| formula | system | theory | remark | core-level Cu 2p3/2 binding energy (from the Fermi level, calibrated to one measured line) [eV] | core-level Cu 2p3/2 binding-energy shift (relative to the substrate's own line) [eV] | initial-state part of the Cu 2p3/2 shift (relative to the substrate's own line) [eV] | final-state (screening) part of the Cu 2p3/2 shift (relative to the substrate's own line) [eV] |
|---|---|---|---|---|---|---|---|
| Cu(111) (clean surface) | surface Cu atom (bonded to 9 Cu, and to C of the adsorbate; 0.1 Å above the adsorbate-free surface's top heavy atom; one of 3 alike) beside intact adsorbed benzaldehyde, adsorbate coverage of 1.14 per nm² | r2SCAN ΔSCF on r2SCAN+rVV10 geometries | its lab check passed, but had no case like this | 932.89 | 0.09 | 0.07 | 0.02 |